Calculated properties

PbTl2I4 (space group Cmmm, orthorhombic) by G0W0 with spin-orbit coupling -> computed bandgap 2.60 eV
Ni2RbSe3 (space group R-3m, rhombohedral) by hybrid DFT (HSE06) -> computed bandgap 1.03 eV
ZnCs2SiO4 (space group I-4, tetragonal) by hybrid DFT (HSE06) -> computed bandgap 5.77 eV
Pd3Bi (space group Pmma) by DFT (r2SCAN) -> computed bandgap 0.00 eV
HgLi6 (space group R-3, rhombohedral) by DFT (r2SCAN) -> computed bandgap 0.00 eV
Mg2ScSbO6 (space group R3) by hybrid DFT (HSE06) -> computed bandgap 5.82 eV
CsSiTe3 (space group Cc, monoclinic) by G0W0 with spin-orbit coupling -> computed bandgap 2.09 eV
Be2SbN3 (space group Cmc21, orthorhombic) by hybrid DFT (HSE06) -> computed bandgap 3.27 eV
Bi3NaO4I2 (space group Amm2, orthorhombic) by hybrid DFT (HSE06) -> computed bandgap 2.68 eV
SnS (space group Ama2, orthorhombic) by HSE06 with spin-orbit coupling -> computed bandgap 0.69 eV; vs experimental value: SnS (Pnma): band gap 1.09 eV (300 K, indirect)
Pt2B (space group P-3m1, trigonal) by DFT (PBE) -> computed bandgap 0.00 eV
LiAl(CN2)2 (space group C2/m) by hybrid DFT (HSE06) -> computed bandgap 4.67 eV
K3Sc(BO3)2 (space group P-3m1) by hybrid DFT (HSE06) -> computed bandgap 4.51 eV
Zr3Cs2O7 (space group P-1, triclinic) by DD-RSH-CAM with spin-orbit coupling -> computed bandgap 7.31 eV
InB5O10H2 (space group C2, monoclinic) by hybrid DFT (HSE06) -> computed bandgap 6.65 eV
Zn5Sb2Br4 (space group C2), start: r²SCAN by GW (G₀W₀@r²SCAN) -> computed bandgap 2.32 eV